| Crystal | Symmetry | System | Functional | Average DOS within approximately ±0.2 eV of the Fermi level [states/eV per atom] |
|---|---|---|---|---|
| trigonal PtSeTe | P3m1, No. 156 | - | rev-vdW-DF2 | 0.359 |
| ScS | - | (001) slab, about 8 Å thick | PBE | 0.464 |
| MnP-type NiGe (001) | - | 5.7 Å film | r2SCAN | 0.512 |
| C54 TiSi2 | Fddd | (010) surface, 4.1 Å film | PBE | 0.775 |